First-principles data

At the r²SCAN level, interstitial vanadium diffusion in dimolybdenum carbide (Mo2C) (Pbcn) (axes a < c < b) shows a Bader charge on V in the most stable configuration of 0.87 e, a local magnetic moment on V in the most stable configuration of 0 Bohr magnetons, a relaxation volume in the lowest-energy state of 12.2 Å^3, a nearest vanadium-carbon separation in the lowest-energy state of 2.20 angstrom and a nearest vanadium-molybdenum separation in the lowest-energy state of 2.27 angstrom.

At the r²SCAN+rVV10 level, V adatom on free-standing 1L 1H-MoTe2 with one top-face Te atom exchanged for O (adsorbed state for incidence from below) shows a V Bader charge of 0.80 e, a Hirshfeld-partitioned spin magnetization on V of 3.31 Bohr magnetons, a total spin magnetic moment of 5 Bohr magnetons, a closest V–Te distance of 2.59 angstrom and a closest V–Mo distance of 3.13 angstrom.

According to r²SCAN, vacancy-assisted vanadium migration in Al1 Mo3 (Pm-3n) (replacing molybdenum, with a molybdenum-site vacancy as its partner) has a Bader charge on V at the saddle point of 0.58 e, a transition-state vanadium magnetic moment of 0 Bohr magnetons, a relaxation volume ΔV_rel at the transition state of -3.1 Å^3, a minimum V-Mo distance at the transition state of 2.42 angstrom and a minimum V-Al distance at the transition state of 2.67 angstrom.

According to r²SCAN, vacancy-assisted vanadium migration in Al1 Os1 (Pm-3m) (replacing aluminum, with an aluminum-site vacancy as its partner) (remark: in the lowest pair an atom of Os has filled the Al vacancy and left its own site empty) has a Bader charge on V in the most stable configuration of 1.32 e, a local magnetic moment on V in the most stable configuration of 0 Bohr magnetons, a relaxation volume in the lowest-energy state of -0.7 Å^3, a nearest vanadium-osmium separation in the lowest-energy state of 2.55 angstrom and a nearest vanadium-aluminum separation in the lowest-energy state of 2.98 angstrom.